Calculated properties

When Si-doped 180° (010) domain wall (Si on the Zr site) in the polar orthorhombic Pca2_1 phase of ZrO₂ (no sign change of the tetragonal X_2⁻ mode, polar layers in register, net charge 0, defect at fractional position (0, 0, 0) of the nonpolar parent, wall area 54 Å² per defect) is calculated with PBEsol on r2SCAN+rVV10 geometries (remark: not checked against measurements; the defect partly reverses its neighbours), the unsigned energy difference of the defect between the two domains is 0.000 eV.